alpha-Al2O3 (space group #167), substitutional La on the Al site neighboring substitutional Zr on the Al site (LaAl–ZrAl), charge +2, spin 1/2, about C1 symmetry, nucleus: O with 4 Al at 1.88 to 2.24 Å and 1 O at 2.09 Å, with the most spin by hybrid DFT (HSE06) => integrated p spin density inside the atomic PAW sphere 0.449 electrons
HfO2 (space group #29), substitutional C on the O site neighboring substitutional Zr on the Hf site (CO–ZrHf), charge -1, spin 1/2, on the O site with 4 Hf at a mean 2.18 Å, about C1 symmetry, nucleus: O with 3 Hf at 2.08 to 2.12 Å, 4.26 Å from the atom with the most spin by hybrid DFT (HSE06) (remark: this charge is never the stable one; the electron may be partly the host's own) => integrated p spin density inside the atomic PAW sphere 0.014 electrons